Simulation summary

Task: estimate the RPBE result for a pair made of the nitrogen interstitial and a vacancy on the zirconium sublattice in Zr3Al (space group Pm-3m) (remark: not checked against measurements).
Answer: formation energy relative to that of N's most stable site (extreme Zr-rich limit, where a native defect costs no energy) 2.15 eV, formation energy relative to that of N's most stable site (extreme Al-rich limit, where a native defect costs no energy) 1.76 eV and formation energy relative to that of N's most stable site (chemical potentials midway between their two extremes) 1.95 eV

Task: estimate the r²SCAN result for a pair made of the nitrogen interstitial and a vacancy on the aluminum sublattice in CuAl (space group C2/m) (vacancy on the 4i Al site whose nearest neighbor is Cu at 2.43 Å, cell with β = 125°) (remark: not checked against measurements; a lower pair with a displaced host atom isn't counted; probably only metastable against splitting into two defects).
Answer: formation energy relative to that of N's most stable site (extreme Cu-rich limit, where a native defect costs no energy) 0.81 eV, formation energy relative to that of N's most stable site (extreme Al-rich limit, where a native defect costs no energy) 1.72 eV and formation energy relative to that of N's most stable site (chemical potentials midway between their two extremes) 1.26 eV